DFT results

At the HISS level, a V_O–H pair near the amorphous HfO2/1L WS2 heterointerface (1.1 Å into the amorphous HfO2 from interface 1) (remark: one site in one model; one charge is only metastable; the passivant doesn't stay bonded at the defect; includes a wider rearrangement of the stack; the same calculation in HSE06 missed its lab check) shows an Et − EV (+3/+2, ML WS2) of 3.99 eV.